Simulation summary

- alpha-alumina, H_i–C_O complex, spin state with total moment 1 μB for defect charge -2 and 0 μB for defect charge -3: r²SCAN (remark: one charge is never the lowest (negative U); the pair isn't bound at some charges; such values missed their lab check) Franck–Condon relaxation energy in charge state -2 after a vertical transition from charge state -3 2.07 eV, SHR in charge state -2, from the geometry of charge state -3 37, ħΩ (charge -2, -2/-3 configuration coordinate) 51 meV, Franck–Condon relaxation energy in charge state -3 after a vertical transition from charge state -2 2.38 eV, SHR in charge state -3, from the geometry of charge state -2 42, ħΩ (charge -3, -2/-3 configuration coordinate) 51 meV
- (111) facet of In2O3 in the bixbyite structure, hydroxylated to 3.4 bridging OH per nm², C atom (in C2H6InO3; bonded to 2 H, O and In) of the adsorbed product of the step O-InMe2* + O3 → O-InMe(CH2-OOOH)* (earlier: InMe3 binds at O-H and loses Me as CH4), 0.56 nm⁻² coverage: r2SCAN on r2SCAN+rVV10 geometries (remark: the product may have lower forms) Q_Bader of C (ground state) 0.11 e, final-state partial charge on C from Bader analysis, including the charge of the core hole -0.66 e, change in adsorbate Bader electron population from the ground state to the core-hole state (overestimates electron transfer) 0.19
- α-cristobalite SiO2(101) slab bearing 4.9 single silanols (≡Si-OH) per square nanometer of surface, band of the bend of OH bonded to Hf and Zr (the higher in wavenumber of 2 such; one mode per cell) at the reacting site after the step Hf-O-H* + ZrCl4 → Hf-O-ZrCl3* + HCl (earlier: HfCl4 binds at O-H and loses Cl as HCl, then H2O replaces the grafted group's Cl with OH, releasing HCl (three times)), A_cell = 1.6 nm²: rev-vdW-DF2 (remark: not checked against measurements; the product may have lower forms) infrared intensity I⊥ (per cell, field perpendicular to the surface plane) 44 km/mol
- the aqueous equilibrium [Fe(NO3)(H2O)5]⁺ + NO3⁻ ⇌ [Fe(NO3)2(H2O)3] + 2 H2O, ligand, in any protonation state: nitrate: ωB97M-V/C-PCM//B3LYP-D4 with no outer waters (remark: the same calculation in ωB97M-V/SMD missed its lab check) log₁₀ K_bind (25 °C) 4.6
- Sc in place of one Ti atom 5.1 Å below the Si/Ti-terminated TiSi(210) surface, axes b < c < a: BEEF-vdW on rescaled rev-vdW-DF2 geometries (remark: the same calculation in rev-vdW-DF2 missed its lab check on pure metals) substitution energy of Sc for Ti relative to bulk Sc and bulk Ti 0.24 eV
- the reaction Al(CH3CH(CH2)CH3)Cl2* → Al(CH3CH(CH2)CH3)Cl* + Cl* on Al-terminated Ni2Al3(10-11): harmonic transition-state theory on RPBE//rev-vdW-DF2 200 °C forward rate constant, log10(k/s⁻¹) 9.7, 300 °C forward rate constant, log10(k/s⁻¹) 10.3, 400 °C forward rate constant, log10(k/s⁻¹) 10.7, lg(k_rev/s⁻¹) at 300 °C, site-normalised, unit coverages 10.8, common logarithm of the reaction probability per molecule striking the surface from the gas at 300 °C 0.0
- an O vacancy near the interface of amorphous Al2O3 on amorphous SiO2, 6.1 Å into the amorphous SiO2 from interface 1, total charge 0, reaction: among the atoms of Si-Si + a free H atom, a step that forms Si-H: r²SCAN (remark: one path at one site in one model; a more direct path may be much lower; may include a change elsewhere in the stack; the start is hardly a minimum; not checked against measurements) Ea (forward) 0.01 eV
- AlH(CH3)2 adsorbed on Al/Ni-terminated NiAl(110) precovered with 3.0 (EtCp) per nm², 1.64 nm² cell: rev-vdW-DF2 net Bader charge of the adsorbate 0.12 e, adsorption-induced work function change 0.18 eV, wavenumber of the stiffest harmonic adsorbate mode 3056 cm^-1
- hydroxyl-covered anatase TiO2(001) with a terminal OH density of 4.7 × 10¹⁴ cm⁻², O atom (bonded to H and C; donating an H bond to O) of intact adsorbed EtCOOH, 0.78 nm⁻² coverage: HSE06 ΔSCF on r2SCAN+rVV10 geometries (remark: not checked against measurements; the real surface's full reconstruction is left out) core-level O 1s binding-energy shift (relative to O bonded to H and C in gaseous EtCOOH) -1.50 eV
- amorphous In-Ga-Zn oxide (In:Ga:Zn = 1:4:1), Ga atom (bonded to 6 O; 2.81 Å from the defect) at interstitial H (charge -1; as a hydroxyl; nearest metals Ga at 2.3 Å, Ga at 2.4 Å, Ga at 2.6 Å, Ga at 2.7 Å and Ga at 2.8 Å): LAK on r2SCAN geometries (remark: such values missed their lab check; a learned potential made the glass; metals trap two of the electrons, and in HSE06 such forms are almost never as stable as charge +1; includes a lasting rearrangement of the glass) ⁷¹Ga quadrupole coupling constant (C_Q) 4.7 MHz
- gaseous SiF3(OAc), name: (acetato)trifluorosilane: binary-encounter-Bethe (BEB) theory on G0W0 levels//ωB97X-D3(BJ) (remark: this method missed its lab check) peak value of the total electron ionisation cross-section Q_ion 12.6 Å²
- the first intermediate in the aqueous cleavage of the Si-Ge bond of SiH(GeH3)(OH)-GeH3 (a cluster model of SiGe) by NH2O⁻, 3 further explicit waters, etchant at 1 mol/L, associative path; at this point: adduct: ωB97M-V/SMD//B3LYP-D4 Wiberg index of the scissile Si–Ge bond to the leaving group 0.89, central Si atomic charge (IAO) 0.97 e, IAO partial charge of the leaving germanium atom 0.13 e
- the reaction 2 Al(CH3)3(g) + WO2Cl2(g) → W(s) + 2 AlCl(g) + 2 CO(g) + 3 H2(g) + 4 CH3(g): optB88-vdW//rev-vdW-DF2 (remark: this method missed its lab check, putting depositions too far uphill) reaction energy (electronic) 12.82 eV, free energy change of the reaction at 200 °C, 1 bar of each gas 6.89 eV, free energy change of the reaction at 300 °C, 1 bar of each gas 5.86 eV, free energy change of the reaction at 400 °C, 1 bar of each gas 4.83 eV
- hexagonal lanthanum oxide (space group P-3m1, no. 164), H_i–Sr_La complex, charge 0, C1 symmetry, local vibrational mode: the highest of 3, mainly a stretch of O-H: r²SCAN (remark: rough, as the stretch pulls hard on its neighbours) harmonic frequency 3517 cm^-1, harmonic frequency with the defect's H replaced by D 2564 cm^-1, harmonic vibrational frequency with ¹⁸O substituted for ¹⁶O at an O site 0.97 Å from the defect H atom 3505 cm^-1
- cubic In2O3 (Ia-3) doped with 1.9×10²¹ cm⁻³ Se (4.17% of the O sites), periodically repeated neutral dopants, lattice constants fixed at the undoped r2SCAN values, no SOC: LAK on r2SCAN geometries (remark: not checked against measurements) calculated mean Se p-like gap-state energy above the VB edge 0.53 eV, calculated selenium p gap-level bottom, from the VBM 0.13 eV, calculated maximum energy of the Se p level in the gap above the VBM 0.77 eV, occupation of the Se p level between the VBM and CBM 100 %, Se p gap level, fraction on Se 28 %
- polar orthorhombic (Pca21) ZrO2 with Ca on 6.25% of the cation sites and Nb on 12.5% of the cation sites, stress-free, one quasi-random Zr26Nb4Ca2O64 cell, single domain, axis 1 the long one and 3 along the polarization as counted from fluorite: r²SCAN (remark: not checked against measurements) piezoelectric stress coefficient e33 -1.37 C/m2, piezoelectric stress coefficient e31 -2.33 C/m2, piezoelectric stress coefficient e32 -2.01 C/m2, piezoelectric stress coefficient e15 -0.24 C/m2, piezoelectric stress coefficient e24 1.08 C/m2
- tetragonal NbAl3 (niobium trialuminide) (space group I4/mmm, no. 139), vacancy-mediated migration of gallium, substituting for Al, as a complex with a vacant Al site: optB86b-vdW on r2SCAN geometries (remark: the same calculation in r2SCAN missed its lab check) Q at fixed vacancy concentration 0.92 eV
- bare Ir(111), C atom (bonded to 2 H, N and C; one of 2 alike) of intact adsorbed HNEt2, coverage 0.98 per nm²: r2SCAN ΔSCF on r2SCAN+rVV10 geometries (remark: its lab check passed, but had no case like this) BE(C 1s) relative to the Fermi edge with single-line experimental calibration 285.35 eV
- a free-standing (010) film of 6 cation layers cut from polar orthorhombic (Pca21) Hf0.5Zr0.5O2, polar axis c, Hf and Zr in alternate planes, 2×1 cell, bare, doped with 2 Y for Hf and 1 O vacancy per 53 Å² cell, dopants in the middle layers: one-shot HSE06 on r2SCAN+rVV10 orbitals and geometries (remark: not checked against measurements; the k-mesh can miss a band edge) ionisation energy on the higher-vacuum-level side 8.85 eV, ionisation energy I measured to the lower of the slab's two vacuum levels 8.71 eV, electron affinity of the surface with the higher vacuum level 4.02 eV, lower-vacuum-level-side electron affinity 3.88 eV, calculated band-gap energy (counting any surface states) 4.82 eV
- amorphous ternary oxide containing gallium and zinc in a mole ratio of 1 to 1, O atom (bonded to 2 Ga and 1 Zn; 3.16 Å from the defect) at interstitial H (charge -1; as H on metal; nearest metals Zn at 1.6 Å, Ga at 1.8 Å, Zn at 2.4 Å, Ga at 3.0 Å and Zn at 3.1 Å): LAK on r2SCAN geometries (remark: such values missed their lab check; a learned potential made the glass; usually not the lowest form at this charge) C_Q (e²qQ/h) of ¹⁷O 4.54 MHz
- N_O in amorphous Ga-Zn oxide (Ga:Zn = 2:1), 7-site average, replaced O surrounded by 2 Ga and 1 Zn: HSE (remark: a learned potential made the glass; not checked against measurements, and a related check on crystals missed) reaction energy ΔE for V_O (charge 0) + ½N2 → filled site (charge -1) with EF at the conduction band minimum (negative if favourable) -0.20 eV
- non-crystalline In–Ga–Zn oxide with [In]:[Ga]:[Zn] = 1:1:2, O atom (bonded to 2 In and 2 Zn; 3.44 Å from the defect) at an O vacancy with one H 4.3 Å away (charge -1; as H on metal; the missing O was bonded to 2 In and 2 Zn; the metals nearest to the vacant site are In at 1.7 Å, Zn at 1.9 Å, Zn at 2.0 Å, Zn at 2.6 Å and Zn at 3.3 Å): r²SCAN (remark: not checked against measurements; a learned potential made the glass; it may ionize in a larger cell; metals trap two of the electrons, and in HSE06 such forms are almost never as stable as charge +1; includes a lasting rearrangement of the glass; without the cell's charged background, about 0.2 eV higher per unit of positive charge; with the core hole its sign may differ) O 1s XPS binding energy shift (initial-state approximation) referenced to the mean of all O sites in the defect-free film 0.21 eV, initial-state chemical shift of the O 1s XPS binding energy from the same atom's defect-free value -0.18 eV
- InP (indium phosphide), Mg_In–Be_In complex, charge 0, Cs symmetry, local vibrational mode: the 3rd highest of 11 found about its light atoms: r²SCAN (remark: the defect has a further local mode, which wasn't calculated; further local modes may be missing) kinetic energy distribution (KED) fraction for the Mg atom in the defect 0.51, squared amplitude of the normalised mass-weighted eigenvector on a P atom 2.47 Å from the defect Mg, larger of 2 such values 0.23, mode KE fraction on one P at 2.47 Å from defect Mg (lower of 2 values) 0.22, angular deviation from ⟨110⟩ of the motion of the magnesium atom in the defect 1 degrees
- clean (10-10) surface of wurtzite ZnO, Zr atom (in C6H18N3Zr; bonded to 3 N, and to 2 O of the surface) of the adsorbed product of the step Zr(NMe2)4 → Zr(NMe2)3* + NMe2*, 0.75 nm⁻² coverage: r2SCAN+rVV10 (remark: the product may have lower forms) d_min(Zr–N) 2.07 angstrom, distance from Zr to its farthest bonded N neighbor 2.25 angstrom, shortest Zr–O bond length to the surface 2.05 angstrom, d_max(Zr–O_surf) 2.11 angstrom, height z (z = 0 at the top heavy atom of the adsorbate-free surface) 1.6 angstrom
- amorphous ternary oxide containing indium and zinc in a mole ratio of 1 to 2, O atom (bonded to 2 In and 2 Zn; to 2 In and 1 Zn without the defect; 3.73 Å from the defect) at an O vacancy holding one H (charge -1; as H on metal; the missing O was bonded to 2 In and 2 Zn; nearest metals In at 1.9 Å, Zn at 2.1 Å, Zn at 2.1 Å, In at 2.2 Å and Zn at 3.5 Å): r²SCAN (remark: such values missed their lab check; a learned potential made the glass; it may ionize in a larger cell; metals trap two of the electrons, and in HSE06 such forms are almost never as stable as charge +1) C_Q (e²qQ/h) of ¹⁷O 2.77 MHz, quadrupolar asymmetry 0.20
- vacuum-separated Hf0.5Zr0.5O2 (010) slab containing 6 cation planes and constructed from the antipolar orthorhombic structure (space group Pbca), indices defined for lattice constants 10.0, 5.2, 5.1 Å, hafnium and zirconium occupying alternate planes, double-sided adsorption with 2 HF per side in a 51 Å² cell: r2SCAN+rVV10 (remark: not checked against measurements; sensitive to the arrangement of H) mean cation Bader charge QB in cation layer 1 from the higher-vacuum-level side 2.68 e, mean cation Bader charge QB in cation layer 2 from the higher-vacuum-level side 2.67 e, mean cation Bader charge QB in cation layer 3 from the higher-vacuum-level side 2.67 e, mean cation Bader charge QB in cation layer 4 from the higher-vacuum-level side 2.67 e, mean cation Bader charge QB in cation layer 5 from the higher-vacuum-level side 2.67 e, mean cation Bader charge QB in cation layer 6 from the higher-vacuum-level side 2.67 e
- non-crystalline In–Ga–Zn oxide with [In]:[Ga]:[Zn] = 10:1:1, In atom (with a share of the trapped electrons; neighbours O at 2.16, 2.19, 2.27 and 2.32 Å; nearest metal In at 2.99 Å; 2.04 Å from the defect) at an O vacancy holding one H (charge -1; as H on metal; the missing O was bonded to 4 In; nearest metals In at 2.0 Å, In at 2.0 Å, In at 2.5 Å, In at 2.5 Å and Zn at 3.4 Å): r²SCAN (remark: such values missed their lab check, which had only other elements; a learned potential made the glass; it may ionize in a larger cell; metals trap two of the electrons, and in HSE06 such forms are almost never as stable as charge +1) ¹¹⁵In quadrupole coupling C_Q (eQV_zz/h) -190 MHz, quadrupolar asymmetry 0.35
- bare Ru(0001), band of the C-H stretch of CH3 bonded to N (the highest in wavenumber of 3 such; 2 modes per cell) at the reacting site after the step SiMe3* → SiMe2* + Me* (earlier: SiMe3(NMe2) dissociates at its bond to NMe2), 1.0 nm² cell: GGA-PBEsol (remark: the product may have lower forms) average interatomic distance in the bonds that stretch 1.110 angstrom
- Cl/Mo(100) at a coverage of 2.5 atoms/nm², recoil ejection of MoCl from the surface, kick along the outward normal to the group MoCl as a whole with ligands that it shared with its neighbours, which has 9 Mo-Mo and 1 Cl-Mo bonds to the surface and whose Mo lies 2.12 Å below the highest atom, 0.79 nm² cell at 0 K: r2SCAN molecular dynamics (remark: not checked against measurements) outward E_kin of MoCl after escape (estimate for 8.093 eV recoil) 0.30 eV, outward E_kin of MoCl after escape (estimate for 10.81 eV recoil) 3.08 eV
- cubic GaAs (gallium arsenide) (space group F-43m, no. 216), Zn_i at the Ga-terminated core of the Lomer dislocation, Burgers vector 1/2⟨110⟩, line along ⟨110⟩, glide plane (001), core structure: 5/7 ring, one defect per 16.0 Å of line: HSE06 on r2SCAN geometries (remark: not checked against measurements; includes the potential of a charged line, which depends on the cell; the crystal between the cell's cores is strongly sheared) (+2/0) transition level above the bulk valence band maximum for the defect at the dislocation core 0.65 eV
- a-La2O3/a-SiO2 interface with a nearby oxygen vacancy, within a-La2O3, 2.4 Å beyond interface 1, first shell of 3 La: TASK (remark: one site in one model; a lower structure may be missing; the same calculation in HSE06 missed its lab check) effective Hubbard correlation energy U of the defect at charge +1 0.88 eV
- non-crystalline In–Ga–Zn oxide with [In]:[Ga]:[Zn] = 4:2:3, O atom (bonded to 3 In and 1 Ga; 3.77 Å from the defect) at an O vacancy holding one H (charge -1; as H on metal; the missing O was bonded to 3 In and 1 Zn; nearest metals In at 2.0 Å, In at 2.0 Å, Zn at 2.3 Å, In at 2.7 Å and Zn at 3.2 Å): LAK on r2SCAN geometries (remark: such values missed their lab check; a learned potential made the glass; it may ionize in a larger cell; metals trap two of the electrons, and in HSE06 such forms are almost never as stable as charge +1) C_Q (e²qQ/h) of ¹⁷O 2.80 MHz